First-principles data

DFT (PBEsol) predicts that rhombohedral Al2Mo3Ti3(10-10) (space group R32) (thickness t = 8.1 Å) has a workfunction of 4.0 eV. HSE06 hybrid DFT gives tetragonal Ge2C(100) (space group I-4m2) (thickness t = 7.0 Å) a workfunction of 4.5 eV. r2SCAN meta-GGA predicts that trigonal Cu2AgSrSb2(10-10) (space group P-3m1) (thickness t = 7.6 Å) has a workfunction of 4.7 eV. r2SCAN meta-GGA gives tetragonal AgPd2V(110) (space group P4/mmm) (thickness t = 5.9 Å) a workfunction of 4.5 eV.